With r2SCAN, we obtain for AlP (F-43m) (under uniaxial tension along [100], all other stress components relaxed) a volume change at 30% tensile strain of 17.2 %.
With r2SCAN, we obtain for BAs (F-43m) (compression ∥ [100], all other σij = 0) a relative volume change at 0.8% compressive strain of -0.5 %, a relative volume change at 2% compressive strain of -1.2 %, a relative volume change at 4% compressive strain of -2.4 %, a relative volume change at 6% compressive strain of -3.4 %, a relative volume change at 8% compressive strain of -4.4 % and a relative volume change at 10% compressive strain of -5.2 %.
Calculations on Si3N4 (P31c) (α-Si3N4-type structure, sheared in the [11-20] direction on (0001) planes, other five stress components relaxed) with r2SCAN (remark: the indices depend on the axes' setting, which may be turned 180° about c from the usual one) yield a volume strain εV under 21% applied shear strain of -1.1 %, a volume strain εV under 24.5% applied shear strain of -1.4 %, a volume strain εV under 28% applied shear strain of -1.7 %, a volume strain εV under 31.5% applied shear strain of -1.9 %, a volume strain εV under 35% applied shear strain of -1.8 % and a volume strain εV under 36.8% applied shear strain of -1.4 %.
Calculations on TaN (P-62m) (ε structure, uniaxial tensile stress in the [2-1-10] direction) with r2SCAN yield a volume change at 20.9% tensile strain of 12.3 %, a volume change at 21.2% tensile strain of 12.5 % and a volume change at 22.5% tensile strain of 13.4 %.
Calculations on IrO2 (P42/mnm) (rutile-type structure, in tension along [110], other stresses relaxed) with r2SCAN (remark: past the first instability in r2SCAN) yield a volume change at 15% tensile strain of 10.7 %, a volume change at 16.3% tensile strain of 11.8 %, a volume change at 17.5% tensile strain of 12.9 %, a volume change at 18.8% tensile strain of 14.0 % and a volume change at 20% tensile strain of 15.2 %.
Calculations on PtAl2 (Fm-3m) (C1 fluorite lattice, compression ∥ [100], all other σij = 0) with r2SCAN (remark: past the first instability in r2SCAN) yield a relative volume change at 12% compressive strain of -3.7 %, a relative volume change at 14% compressive strain of -4.6 %, a relative volume change at 16% compressive strain of -5.4 %, a relative volume change at 18% compressive strain of -6.1 %, a relative volume change at 20% compressive strain of -6.7 % and a relative volume change at 22% compressive strain of -7.6 %.
With r2SCAN, we obtain for NbP (I4_1md) (NbAs-type, uniaxial tension along [001], other stress components relaxed) a volume change at 15% tensile strain of 7.3 %, a volume change at 17.5% tensile strain of 8.5 %, a volume change at 20% tensile strain of 9.8 %, a volume change at 22.5% tensile strain of 11.1 %, a volume change at 25% tensile strain of 12.5 % and a volume change at 27.5% tensile strain of 13.9 %.
Calculations on Sb2Te3 (R-3m) (tetradymite structure, uniaxial tension along [2-1-10], other stresses relaxed) with r²SCAN+rVV10 (remark: past the first instability in r2SCAN+rVV10) yield a volume change at 20% tensile strain of -0.4 %, a volume change at 22.5% tensile strain of -0.3 %, a volume change at 24.2% tensile strain of -0.3 %, a volume change at 25% tensile strain of -0.4 %, a volume change at 25.6% tensile strain of -0.4 % and a volume change at 26.2% tensile strain of -0.7 %.